* Pb2Zn3Se3Te2 (space group R3m): r²SCAN atomic volume 30.8 Å3/atom
* O8SeTe3 (space group Pm, No. 6): HSE06+D3(BJ) formation energy per atom -0.87 eV per atom
* C2HfSb2Sc3 (space group P3m1, No. 156): SevenNet-l3i5 (machine-learned potential) Voigt–Reuss–Hill shear modulus 47.67 GPa, VRH-averaged elastic modulus E 124.1 GPa, elastic stiffness c11 170.9 GPa, elastic stiffness c12 84.17 GPa, elastic stiffness c13 66.61 GPa, elastic stiffness c33 162.1 GPa
* Sr2AuP (space group Fm-3m): r²SCAN lattice parameter along the a axis 7.517 Å, density 6.304 g/cm3, ⟨dNN⟩ 3.255 Å, minimum pair distance r_min around Au sites 3.255 Å